Within r2SCAN+D3(BJ), a sheet of InGeTe (space group R-3m) (2 layers) is found to have a mean distance to the nearest neighbour of 2.657 Å, a height between the outermost atoms of 21.18 Å and a mean spacing of the layers of 12.29 Å.
The (101) surface of NbPt$_3$Al$_2$ (space group No. 123) (film thickness 10.9 Å) was studied in r2SCAN, where its mean distance to the nearest neighbour equals 2.582 Å, its distance between the film's outermost nuclei equals 10.47 Å and its shortest distance between two atoms equals 2.499 Å.